DFT results

Mg8Ga2SnPb [I4/mmm, tetragonal] was studied in DFT (PBEsol), where its heat of formation equals -0.11 eV per atom.

Within PET-OMat-S (machine-learned potential), substitutional Si on the Al site (10-fold site) in ScV4Al8 [I4/mmm, tetragonal] (1 in 16) is found to have a substitution energy E_sub of -0.44 eV.

Within r2SCAN meta-GGA, a neutral Se-on-P antisite in SrLaPSe [R3m] (28-atom cell) is found to have an average nearest-neighbor outward relaxation at the defect site of 0.084 angstrom and a maximum change in position of a host atom of 0.105 angstrom.

Within r2SCAN meta-GGA, substitutional Co on the Mo site in scheelite-type strontium molybdate [I4_1/a, tetragonal] (25% Co) is found to have a net spin magnetic moment per cell of 3 μ_B and a maximum local spin moment of 1.656 μ_B.

Y3InO [P6_3/mmc, hexagonal] was studied in MACE-MPA-0 (machine-learned potential), where its polycrystalline shear modulus in the Voigt-Reuss-Hill approximation equals 40.52 GPa, its Young's modulus (Voigt–Reuss–Hill average) equals 99.94 GPa, its C11 equals 124.0 GPa, its C12 equals 38.01 GPa, its C13 equals 28.39 GPa and its C33 equals 124.5 GPa.

Substitutional Ni on the Si site in Ir2Si [Pnma, orthorhombic] (1 in 8) was studied in DFT (PBEsol), where its DOS near EF (about ±0.4 eV) equals 0.595 states/eV per atom.

Within DFT-LDA, the (001) surface of MnSe2O5 [C2/c] (10.2 Å film) is found to have a magnetic moment of 0.62 μB/atom.

Rb4CaBr6 [R-3c, rhombohedral] was studied in DFT (PBEsol), where its calculated largest gap near EF equals 4.255 eV and its calculated E_LUMO − E_HOMO equals 4.255 eV.

Hg2Mg2Zn2SSe5 [Cm, monoclinic] was studied in r2SCAN meta-GGA, where its heat of formation equals -0.84 eV per atom.

Within r2SCAN meta-GGA, substitutional C on the B site in Rb2B2Se7 [P-1, triclinic] (1 in 8) is found to have a maximum local spin moment of 0.222 μ_B.

The (001) face of In2Sn [C2/m, monoclinic] (19.5 Å film) was studied in DFT (PBEsol), where its surface energy σ equals 0.47 J/m^2.

Zr3Co3ZnHg2 [Amm2, orthorhombic] was studied in DFT (PBEsol), where its V/N equals 16.2 Å³/atom.

Zr substituting for Ca (20-fold site) in Ca3Pd2Au7 [C2/m] (1 in 9) was studied in vdW-DF-C09, where its DOS near EF (about ±0.4 eV) equals 0.454 states/eV per atom.

InAl2P3 [R3] was studied in r2SCAN meta-GGA, where its unit-cell edge length a equals 6.860 angstrom and its unit-cell edge length c equals 19.56 angstrom.

Substitutional Mg on the In site (next to 3 As, 2 In and 1 Sb) in In3AsSb2 [P1, triclinic] (1 in 18) was studied in r2SCAN meta-GGA (remark: doubtful: it includes the strain energy of another functional's geometry), where its substitution energy E_sub equals -0.74 eV.

The (100) face of Hf2Sn [I4/mcm, tetragonal] (13.6 Å film) was studied in HLE17, where its work function φ equals 3.84 eV.

Within r2SCAN meta-GGA, the (10-10) surface of ZrPd2Sb [P63/mmc] (3.8 Å film) is found to have a work function φ of 3.94 eV.

Substitutional O on the N site in Ta4Al2CN [P-3m1, trigonal] (1 in 4) was studied in HSE06 hybrid DFT, where its DOS near EF (about ±0.4 eV) equals 0.289 states/eV per atom.

The (100) face of HfZr2N [Cmc2_1, orthorhombic] (4.8 Å film) was studied in HSE06 hybrid DFT (remark: doubtful: it includes the strain energy of another functional's geometry), where its surface energy σ equals 2.15 J/m^2.

Within r2SCAN meta-GGA, the (100) surface of TaTi2Si3 [P2/m] (5.6 Å film) is found to have a work function φ of 3.50 eV.

Within r2SCAN meta-GGA, Mg2Sn5 [P4/mbm, tetragonal] is found to have a calculated band gap of 0.00 eV.

The (110) face of Cs2Pt2NiSe4 [Fmmm, orthorhombic] (5.7 Å film) was studied in PET-OMat-S (machine-learned potential), where its surface energy σ equals 0.57 J/m^2.

The (001) surface of UTcC2 [Pnma] (11.0 Å film) was studied in HSE06 hybrid DFT (remark: doubtful: it includes the strain energy of another functional's geometry), where its surface energy σ equals 2.86 J/m^2.

Substitutional W on the Ti site (site 2 of 2) in Ti3CrN4 [Pmmm, orthorhombic] (1 in 12) was studied in SevenNet-0 (machine-learned potential), where its substitution energy E_sub equals 3.09 eV.